Calculated properties

Ga₂PdF₆ (space group Fm-3m) / mBJ / calculated smallest valence-to-conduction band gap at the same k-point 1.637 eV
AuCsS₃ (space group C2/c) / r²SCAN (remark: without LO-TO splitting) / highest-frequency Γ mode without LO–TO splitting 438 cm-1
Al₂Ga₂P₃Sb (space group R3m) / HSE06 / unit-cell edge length a 3.985 Å / unit cell dimension c 39.21 Å / density 3.770 g/cc / average distance from each atom to its closest neighbor 2.398 Å / minimum first-shell distance around Al 2.367 Å / longest Al–neighbour distance in the first coordination sphere 2.551 Å
KSnH (space group Ama2) / r²SCAN / volume per atom 27.8 Å³ per atom
Ti6InSn (space group P-6m2) / PBEsol / lowest zone-center optical phonon frequency (negative if imaginary) 90.08 cm-1
PdRb₂AsP (space group P2₁/m), (001) biaxial strain, ε∥ = +2.4%, ε⊥ = 0 / DD-RSH-CAM / calculated band gap 1.93 eV
AlGaSrTe₄ (space group P4/nbm) / r2SCAN+D3(BJ)-ATM (remark: doubtful) / direction-averaged optical dielectric constant 7.216 / zero-frequency electronic refractive index (directional average) 2.686
PtPdTiZrSi₂ (space group I2₁2₁2₁) / LDA / ΔHf -0.89 eV atom⁻¹
In₂S (space group Cmcm), ε_biax = -4.5% in the (001) plane / PET-OMat-S (machine-learned potential) (remark: without LO-TO splitting) / highest-frequency Γ mode without LO–TO splitting 192 cm-1
BS (space group Fmm2) / DD-r2SCANH / calculated band gap 3.48 eV [experimental value: BS (rhombohedral (r-BS), R-3m): optical gap = 3.1 eV (powder, absorption onset at 400 nm, p-type, UV-vis absorption)]
Co₂NbMg (space group P4/mmm) / AM05 (remark: doubtful) / avg. Fermi velocity vF 2.443 10⁵ m/s
Ca₂Sr₂Sb₂S (space group I4/mmm) / rev-vdW-DF2 / lowest zone-center optical phonon frequency (negative if imaginary) 48.35 cm-1
MnAlSn (space group Pnma) / PBEsol / Debye characteristic temperature from elastic data 447.5 K
GaRhVTi (space group F-43m) / r²SCAN / largest on-site spin moment 2.423 μ_B
InMgBr₃ (space group Pm-3m) / r²SCAN / maximum zone-centre phonon frequency ω_max of the modelled cell 257.5 cm-1
In₂B₃N₅ (space group I-4m2), under 2 GPa pressure / PET-OMat-S (machine-learned potential) (remark: without LO-TO splitting) / highest-frequency Γ mode without LO–TO splitting 1027 cm-1